Calculations on a Si(111)/CaTe(100) junction with r2SCAN+rVV10 with HSE06 band edges yield a VBO (Si − CaTe) of 1.13 eV and a CBO (Si − CaTe) of 0.222 eV.

With r2SCAN+rVV10 with HSE06 band edges, we obtain for NdSb(100)/MgTe2(100) (remark: this method failed a lab check: a barrier's change between two metals on one substrate; 4f levels left out) an electron injection barrier of 0.511 eV and a hole injection barrier of 1.23 eV.

With r2SCAN+rVV10 with HSE06 band edges, we obtain for 1L-WSeTe/1L-WTeSe (remark: this method failed a lab check: barrier for holes) a VBO (WTeSe − WSeTe) of -0.677 eV.

With r2SCAN+rVV10 with HSE06 band edges, we obtain for 1L-PtSeS/1L-W0.75Mo0.25S2 a CBO (PtSeS − W0.75Mo0.25S2) of -0.683 eV.

Calculations on WB2(10-12) deposited on WC(10-11) with r2SCAN+rVV10 yield a work per unit area to separate the interface into two free surfaces of 4.79 J/m², a shortest interatomic distance across the interface of 2.06 Å and a V_CPD of 0.601 eV.

With r2SCAN+rVV10, we obtain for Bi4Se3(0001) deposited on Ca2SnO4(010) (remark: this method failed a lab check: work of separation) a work per unit area to separate the interface into two free surfaces of 0.503 J/m².

With r2SCAN+rVV10, we obtain for CdTe(100) deposited on Ca2Ge(100) a work per unit area to separate the interface into two free surfaces of 1.51 J/m², a shortest interatomic distance across the interface of 2.68 Å and an interface dipole (ID) of 2.88 eV.

With r2SCAN+rVV10 with HSE06 band edges, we obtain for 1L-ZrSSe/1L-PdSe2 (remark: this method failed a lab check: barrier for holes) a VBO (PdSe2 − ZrSSe) of 0.262 eV.

Calculations on ZrPtGe(001) deposited on TmIn3(100) with r2SCAN+rVV10 yield a work per unit area to separate the interface into two free surfaces of 2.66 J/m², a shortest interatomic distance across the interface of 2.68 Å and a V_CPD of 0.905 eV.

Calculations on Fm-3m TiN(100) on Pbcn MgTe2O5(010) with r2SCAN+rVV10 with HSE06 band edges (remark: this method failed a lab check: a barrier's change between two metals on one substrate) yield an electron injection barrier of 1.59 eV and a hole injection barrier of 1.69 eV.

Calculations on a Tm2O2S(0001)/AlF3(0001) junction with r2SCAN+rVV10 with HSE06 band edges (remark: 4f levels left out) yield a VBO (Tm2O2S − AlF3) of 7.23 eV and a CBO (Tm2O2S − AlF3) of 0.613 eV.

Calculations on Ca3SnO(100) deposited on LiI(100) with r2SCAN+rVV10 yield a work per unit area to separate the interface into two free surfaces of 0.445 J/m², a shortest interatomic distance across the interface of 1.78 Å and an interface dipole (ID) of -0.0286 eV.

Calculations on InSb on top of SiO2 with r2SCAN with HSE06 band edges (remark: a learned potential made the glass; doubtful) yield a hole injection barrier of 5.18 eV.

Calculations on monolayer HfSe2 on Pb(111) with r2SCAN+rVV10 with HSE06 band edges (remark: this method failed a lab check: a barrier's change between two contacts, against spectra) yield an electron injection barrier of 0.200 eV and a hole injection barrier of 0.936 eV.

With r2SCAN, we obtain for the ordered Hf0.75Zr0.25O2 (120) surface in P2 a γ_surf of 1.59 J/m².

Calculations on TiSi2 on top of SiGe(110) with r2SCAN yield an interfacial energy of 1.49 J/m².

Calculations on Ti(0001) deposited on Ti3AlC2(0001) with r2SCAN+rVV10 yield a work per unit area to separate the interface into two free surfaces of 4.34 J/m², a shortest interatomic distance across the interface of 3.01 Å and a V_CPD of -0.359 eV.

Calculations on Ir(111) deposited on Bi2GeTe4(0001) with r2SCAN+rVV10 (remark: this method failed a lab check: work of separation) yield a work per unit area to separate the interface into two free surfaces of 1.70 J/m².

Calculations on KMnF3(111) deposited on WSe2(0001) with r2SCAN+rVV10 yield a work per unit area to separate the interface into two free surfaces of 0.287 J/m², a shortest interatomic distance across the interface of 2.92 Å and an interface dipole (ID) of 0.391 eV.

Calculations on the interface of Ge with In0.1875Al0.1875Ga0.625As, (110) orientation, at the in-plane lattice constant of GaAs with HSE06+SOC yield a VBO (Ge − In0.1875Al0.1875Ga0.625As) of 0.578 eV, a theoretical bandgap of Ge of 0.711 eV and a theoretical bandgap of In0.1875Al0.1875Ga0.625As of 1.36 eV.

With r2SCAN+rVV10 with HSE06 band edges, we obtain for MoP(10-10)/Sc2O3(100) (remark: this method failed a lab check: a barrier's change between two metals on one substrate) an electron injection barrier of 1.98 eV and a hole injection barrier of 3.70 eV.

With r2SCAN, we obtain for ScSe3 in Cmcm a modulus of elasticity in shear of 23 GPa and a tensile modulus of 60 GPa.

Calculations on SnWO4(110) deposited on Se(10-10) with r2SCAN+rVV10 yield a work per unit area to separate the interface into two free surfaces of 0.302 J/m², a shortest interatomic distance across the interface of 2.99 Å and an interface dipole (ID) of 0.495 eV.

Calculations on YSb(100) deposited on NbO(100) with r2SCAN+rVV10 yield a work per unit area to separate the interface into two free surfaces of 2.32 J/m², a shortest interatomic distance across the interface of 2.58 Å and a V_CPD of 0.714 eV.

With r2SCAN+rVV10 with HSE06 band edges, we obtain for NbIr3(110)/V2MoO8(010) (remark: this method failed a lab check: a barrier's change between two metals on one substrate) an electron injection barrier of -0.0613 eV and a hole injection barrier of 2.01 eV.

Calculations on TiN(001) on baddeleyite-type HfO2(111) with r2SCAN+rVV10 with HSE06 band edges yield an electron injection barrier of 1.00 eV. In experiments on TiN on HfO2, the Schottky barrier for electrons is 2.6 eV (polycrystalline ALD film).

With r2SCAN, we obtain for ordered TiGe0.25Si1.75 in I212121 (partner: Ru(0001), face: (1 0 1)) a r2SCAN work of adhesion to Ru(0001) of 3.74 J/m² and a W_ad/W_coh with Ru(0001) (r2SCAN) of 0.664.

Calculations on GdVO4 in I41/amd with r2SCANh yield an electronic band gap (r2SCANh hybrid meta-GGA) of 4.24 eV and a r²SCANh direct–fundamental gap difference of 0.00 eV.

With r2SCAN+rVV10, we obtain for PtS2(0001) deposited on BaSnF6(11-20) a work per unit area to separate the interface into two free surfaces of 0.238 J/m², a shortest interatomic distance across the interface of 2.91 Å and an interface dipole (ID) of -0.0623 eV.

Calculations on an InSe(0001) (P63/mmc)/BaSiO3(001) junction with r2SCAN+rVV10 with HSE06 band edges yield a VBO (InSe − BaSiO3) of 1.09 eV and a CBO (InSe − BaSiO3) of -4.25 eV.

With r2SCAN+rVV10 with HSE06 band edges, we obtain for YPd3(110)/cubic La2O3(110) (remark: this method failed a lab check: a barrier's change between two metals on one substrate) an electron injection barrier of 1.02 eV and a hole injection barrier of 3.89 eV.

Calculations on CdS/Hg0.1875Cd0.8125S on InP(001) with HSE06+SOC yield a CBO (Hg0.1875Cd0.8125S − CdS) of -0.242 eV, a VBO (CdS − Hg0.1875Cd0.8125S) of -0.123 eV, a theoretical bandgap of CdS of 2.09 eV and a theoretical bandgap of Hg0.1875Cd0.8125S of 1.73 eV.